Computed values

- sodium thallium niobium oxide Na2TlNbO4 (I-42m), (100) slab, slab thickness = 8.8 Å: DFT (PBEsol) specific surface energy 0.5 J m-2